1. orthorhombic MnFe3In3GaO12 in Cmcm: r²SCAN+U bulk modulus 192 GPa
2. monoclinic LaSbSe in C2/m: r²SCAN+rVV10 bulk modulus 68 GPa
3. tetragonal Na2BaSiO4 in I-42m: r²SCAN bulk modulus 79 GPa
4. orthorhombic AgAsS in Pnma: r²SCAN+rVV10 bulk modulus 57 GPa
5. MgAl2Se4 in I-4: r²SCAN bulk modulus 38 GPa
6. Co4Ni4Pd in I4/mmm: r²SCAN bulk modulus 211 GPa
7. tetragonal MnRu2O6 in P42/mnm: r²SCAN bulk modulus 253 GPa
8. Re3IrN in P-6m2: r²SCAN bulk modulus 407 GPa
9. Ta3VNi8Ga4 in Pm-3m: r²SCAN bulk modulus 212 GPa
10. orthorhombic Ag2TaSbO6 in Imma: r²SCAN bulk modulus 146 GPa
11. Ag2SnTe3 in P-3m1: r²SCAN+rVV10 bulk modulus 62 GPa
12. orthorhombic MnTcO3 in Pnma: r²SCAN bulk modulus 202 GPa
13. orthorhombic Ti3BO in Cmcm: GGA-PBEsol bulk modulus 211 GPa
14. hexagonal Zr2Be2SiB in P-62m: r²SCAN bulk modulus 157 GPa
15. Zn3MnFe8S16 in P-421c: r²SCAN bulk modulus 41 GPa
16. FeAs3 in Im-3: r²SCAN bulk modulus 105 GPa
17. rhombohedral Ba2Sn2Te in R-3m: r²SCAN bulk modulus 34 GPa
18. hexagonal Ni2VGe in P63/mmc: r²SCAN bulk modulus 176 GPa
19. orthorhombic Co3Pt in Pmm2: r²SCAN bulk modulus 227 GPa
20. tetragonal Fe2ZnAl3 in I4122: r²SCAN bulk modulus 99 GPa
21. monoclinic KAl2TaO6 in C2/m: r²SCAN bulk modulus 191 GPa
22. rhombohedral Mg3V2O5 in R-3m: r²SCAN+U bulk modulus 173 GPa
23. triclinic PbScF7 in P-1: r²SCAN bulk modulus 31 GPa
24. BaCuRuO5 in P42/mmc: r²SCAN bulk modulus 105 GPa